Computed values

With PBEsol, we obtain for neutral Nb on the Fe site (Nb_{Fe}) (site 2 of 3) in rhombohedral Ta₂NbFe₉ (space group R-3m, no. 166) (36-atom host supercell) a density of states within about 0.4 eV of the Fermi energy of 1.217 states/eV per atom, a spin polarization near the Fermi level of -6.54 %, a cell spin magnetic moment of 21.33 Bohr magnetons and a maximum local spin moment of 1.520 Bohr magnetons.
With GAM, we obtain for triclinic GaPb₇S₄Te₄ (space group P1, no. 1) (middle dopant–dopant configuration) (remark: doubtful: it includes the strain energy of another functional's geometry) an E_int of the pair (< 0 for attraction) of -0.590 eV.
With HSE12s, we obtain for Cd substituting for Al (next to 4 Co and 4 Ni) in CoNi3Al4 (space group Pmmm) (1 in 16) a density of states within about 0.4 eV of the Fermi energy of 0.314 states/eV per atom.
With r2SCAN, we obtain for a Te-for-P substitution (Te_{P}) in orthorhombic Ca₅SbP₂ (space group Fmmm, no. 69) (1 out of 8) a density of states within about 0.4 eV of the Fermi energy of 0.274 states/eV per atom.
With HSE06+D3, we obtain for monoclinic Sb₃As₅Se₁₂ (space group Pm, no. 6) a mixing enthalpy with respect to Pnma Sb₂Se₃ and Pnma As₂Se₃ of 12.83 meV/atom.
With r2SCAN, we obtain for a neutral vacancy on the Se sublattice (V_{Se}) (site 1 of 2) in orthorhombic Pb₇Se₄Te₃ (space group Immm, no. 71) (28-atom simulation cell, with respect to the elemental phases) an energy of formation of 2.65 eV.
Calculations on orthorhombic In₅P₃S₃ (space group Pmm2, no. 25) with PET-OMat-S (machine-learned potential) yield an enthalpy of formation of -0.37 eV per atom.
With PET-MAD-S 1.6 (machine-learned potential), we obtain for monoclinic PtPd₆Ag₂ (space group C2/m, no. 12) a mean atomic volume of 15.5 Å3/atom.